crystal; space group; functional; energy of mixing ΔE_mix (reference states: BaPdTe and SrPdTe, both in space group I41md) [meV atom⁻¹]
ordered Ba0.75Sr0.25PdTe; C2; DFT (r2SCAN); 4.787